DFT results

Sc$_{4}$Co$_{2}$Cu (space group R$\bar{3}$m), (0001) surface, 14.1 Å film
functional: HISS
density of states within about 0.2 eV of the Fermi level: 0.547 states/eV per atom

Ti2Al3 (space group I4/mmm), (100) surface, 8.3 Å film
functional: DFT (PBEsol)
density of states within about 0.2 eV of the Fermi level: 0.824 states/eV per atom

CaAu$_{3}$Zn$_{3}$ (space group P6$_{3}$/m), (11$\bar{2}$0) surface, 8.3 Å film
functional: HSE06 hybrid DFT
remark: doubtful
density of states within about 0.2 eV of the Fermi level: 0.271 states/eV per atom

Os$_{2}$B$_{3}$ (space group P6$_{3}$/mmc), (10$\bar{1}$0) surface, 7.6 Å film
functional: DFT-LDA
density of states within about 0.2 eV of the Fermi level: 0.328 states/eV per atom

Ti4CoBi2 (space group I4/mcm), (101) surface, 6.5 Å film
functional: DFT (PBEsol)
density of states within about 0.2 eV of the Fermi level: 1.198 states/eV per atom

NiPS (space group P2$_{1}$/c), (001) surface, 10.9 Å film
functional: HSE06 hybrid DFT
density of states within about 0.2 eV of the Fermi level: 0.324 states/eV per atom

Rh$_{3}$Cu$_{7}$ (space group C2/m), (110) surface, 14.1 Å film
functional: r2SCAN+D3(BJ)-ATM
density of states within about 0.2 eV of the Fermi level: 0.935 states/eV per atom

YSc$_{4}$Pd$_{5}$ (space group P4/mmm)
functional: DFT (PBEsol)
density of states within about 0.2 eV of the Fermi level: 0.609 states/eV per atom

Ta$_{2}$Mo (space group C2/m), (100) surface, 16.0 Å film
functional: HSEsol
density of states within about 0.2 eV of the Fermi level: 0.783 states/eV per atom

Sr2PdAl (space group R3m), (11-20) surface, 17.4 Å film
functional: BLYP
density of states within about 0.2 eV of the Fermi level: 0.774 states/eV per atom

TiWN (space group I4$_{1}$md)
functional: r2SCAN meta-GGA
density of states within about 0.2 eV of the Fermi level: 0.497 states/eV per atom

Hf$_{2}$NbGa, film, in (110) orientation,, about 7 Å thick, with In for the outermost Ga
functional: r2SCAN meta-GGA
density of states within about 0.2 eV of the Fermi level: 0.932 states/eV per atom

V$_{7}$Ge (space group I4/mmm), (100) surface, 10.5 Å film
functional: HSE06 hybrid DFT
density of states within about 0.2 eV of the Fermi level: 0.821 states/eV per atom

MgHfZn$_{2}$ (space group Fm$\bar{3}$m), (110) surface, 6.9 Å film
functional: DFT (PBEsol)
density of states within about 0.2 eV of the Fermi level: 0.547 states/eV per atom

half-Heusler MgPdSb (space group F-43m), (110) surface, 11.1 Å film
functional: vdW-DF2
density of states within about 0.2 eV of the Fermi level: 0.395 states/eV per atom

Ti4TaRu (space group C2/m), (010) surface, 11.1 Å film
functional: r2SCAN meta-GGA
density of states within about 0.2 eV of the Fermi level: 1.169 states/eV per atom